Calculated properties

At the r²SCAN level, O-vacancy defect in a-In-Ga-Zn-O of metal composition In:Ga:Zn = 1:2:1 (atomic) (171-atom sample no. 3, Fermi level at the conduction band minimum, against ½O2) (remark: a learned potential made the glass; not checked against measurements; corrected for the glass's own relaxation) shows a sum of the lowest formation energy and the long-range migration barrier, charge +2 of 3.76 eV. According to DD-PBE0, oxygen vacancy in low-density amorphous InGaZnO4 (5.24 g/cm³) (168-atom sample no. 6, Fermi level at the conduction band minimum, against ½O2) (remark: a learned potential made the glass; not checked against measurements; corrected for the glass's own relaxation) has a sum of the lowest formation energy and the long-range migration barrier, charge +2 of 5.70 eV. At the HSE06 (relaxed in HSE06) level, amorphous indium zinc oxide (In:Zn = 1:2 in atomic ratio) with interstitial hydrogen (156-atom sample no. 2, Fermi level at the conduction band minimum, against ½H2) (remark: a learned potential made the glass; the activation energy is too high, to judge by measurements; corrected for the glass's own relaxation) shows a sum of the lowest formation energy and the long-range migration barrier, charge +1 of -0.03 eV. According to HSE06 (relaxed in HSE06), interstitial H in amorphous In-Ga-Zn oxide (In:Ga:Zn = 4:2:3) (168-atom sample no. 3, Fermi level at the conduction band minimum, against ½H2) (remark: a learned potential made the glass; the activation energy is too high, to judge by measurements; corrected for the glass's own relaxation) has a sum of the lowest formation energy and the long-range migration barrier, charge +1 of 0.13 eV.